Computed values

DFT (r2SCAN) predicts that ZrIr2SiGe [I4mm] (-3% uniaxial strain along [001]) has a near-Fermi-level density of states (DOS, window half-width ≈ 0.4 eV) of 0.344 states/eV per atom, an elastic strain energy of 13.58 meV per atom and a σ (uniaxial, tension positive) of -9.066 GPa.
DFT (r2SCAN) predicts that C2SiTi3 MAX phase (+2.25% [11-20]/[0001] shear strain) has a near-Fermi-level density of states (DOS, window half-width ≈ 0.4 eV) of 0.300 states/eV per atom, an elastic strain energy of 2.933 meV per atom and a shearing stress of 3.526 GPa.